| crystal | space group | system | functional | remark | result |
|---|---|---|---|---|---|
| (100) As2CuY surface | I4/mmm | film thickness 9.6 Å | GAM | - | mean density of states in a window of roughly ±0.2 eV centred on EF 0.337 states/eV per atom |
| Sr3Mg2Au3Sn | Amm2 | - | r2SCAN | doubtful | mean density of states in a window of roughly ±0.2 eV centred on EF 0.557 states/eV per atom |
| S4TaW | Pmmn | ultrathin sheet, N = 3 layers | rev-vdW-DF2 | - | mean density of states in a window of roughly ±0.2 eV centred on EF 0.402 states/eV per atom |
| (010) BNi2Pt surface | Cmcm | film thickness 8.3 Å | HSE06 | - | mean density of states in a window of roughly ±0.2 eV centred on EF 0.368 states/eV per atom |
| (010) Pd2Se2Y7 surface | Imm2 | film thickness 15.2 Å | r2SCAN | - | mean density of states in a window of roughly ±0.2 eV centred on EF 0.989 states/eV per atom |
| Ba8AuIn2 | C2/m | (110) surface, 11.2 Å film | r²SCAN+SOC | - | mean density of states in a window of roughly ±0.2 eV centred on EF 1.101 states/eV per atom |
| Co3Fe2Ni2 | - | film, in (100) orientation,, thickness: approx. 8 Å, indexing: ordered cell, substitution: Mn for outermost Fe | PBEsol | - | mean density of states in a window of roughly ±0.2 eV centred on EF 1.169 states/eV per atom; spin polarization near EF -68.61 %; largest atomic spin magnetic moment 3.776 Bohr magnetons |
| NbIr2 | I41/amd | (001) surface, 12.0 Å film | LDA | - | mean density of states in a window of roughly ±0.2 eV centred on EF 0.745 states/eV per atom |
| Bi2PTi6 | - | film, in (10-10) orientation,, thickness: approx. 12 Å, indexing: ordered cell, substitution: Sc for outermost Ti | PBEsol | - | mean density of states in a window of roughly ±0.2 eV centred on EF 0.945 states/eV per atom; spin polarization near EF -3.87 %; largest atomic spin magnetic moment 0.177 Bohr magnetons |
| LaIrAs2 | - | (11-20) film, about 10 Å thick (on the ordered crystal's own axes), with Y for the outermost La | HISS | - | mean density of states in a window of roughly ±0.2 eV centred on EF 0.260 states/eV per atom |
| TaIr3 | R-3m | (0001) surface, 11.1 Å film | rev-vdW-DF2 | - | mean density of states in a window of roughly ±0.2 eV centred on EF 0.699 states/eV per atom |
| (10-10) C6Li surface | P6/mmm | film thickness 11.2 Å | PBEsol | - | mean density of states in a window of roughly ±0.2 eV centred on EF 0.283 states/eV per atom |
| (010) Au4CuPd3 surface | C2/m | film thickness 6.0 Å | HISS | doubtful | mean density of states in a window of roughly ±0.2 eV centred on EF 0.296 states/eV per atom |
| Ag2F6GaPd | P-1 | - | LDA | - | mean density of states in a window of roughly ±0.2 eV centred on EF 0.476 states/eV per atom |
| (100) Co2Ti2Y surface | I4/mmm | film thickness 12.3 Å | BEEF-vdW | - | mean density of states in a window of roughly ±0.2 eV centred on EF 1.081 states/eV per atom |
| MgPt2In | I4/mmm | (100) surface, 4.2 Å film | r²SCAN+rVV10 | doubtful | mean density of states in a window of roughly ±0.2 eV centred on EF 0.382 states/eV per atom |
| (101) AgGa5Mg4 surface | P4/mmm | film thickness 8.9 Å | HSE06 | - | mean density of states in a window of roughly ±0.2 eV centred on EF 0.358 states/eV per atom |
| BaIn2Rh | - | film, in (001) orientation,, ≈8 Å thick, In → Al substitution at the outermost In sites | SCAN+rVV10 | - | mean density of states in a window of roughly ±0.2 eV centred on EF 0.284 states/eV per atom |
| Fe2Pt | - | film, in (001) orientation,, ≈11 Å thick, Fe → Co substitution at the outermost Fe sites | HSE06 | - | mean density of states in a window of roughly ±0.2 eV centred on EF 0.315 states/eV per atom; spin polarization near EF -21.14 %; largest atomic spin magnetic moment 3.417 Bohr magnetons |
| NbNi3 | P63/mmc | - | r²SCAN+rVV10 | - | mean density of states in a window of roughly ±0.2 eV centred on EF 0.531 states/eV per atom |
| HgTb | Pm-3m | - | r2SCAN | - | mean density of states in a window of roughly ±0.2 eV centred on EF 4.048 states/eV per atom; mean carrier speed at the Fermi energy 0.959 10⁵ m/s; spin polarization near EF -67.42 %; largest atomic spin magnetic moment 5.797 Bohr magnetons |
| (010) CoSi2Y2 surface | C2/m | film thickness 4.1 Å | r2SCAN | - | mean density of states in a window of roughly ±0.2 eV centred on EF 0.480 states/eV per atom; spin polarization near EF -34.94 %; largest atomic spin magnetic moment 1.314 Bohr magnetons |
| (11-20) MoN2Ta surface | P-3m1 | film thickness 8.6 Å | r2SCAN | - | mean density of states in a window of roughly ±0.2 eV centred on EF 0.456 states/eV per atom |
| Mo2AsS2 | P21/m | - | r²SCAN+SOC | - | mean density of states in a window of roughly ±0.2 eV centred on EF 0.322 states/eV per atom |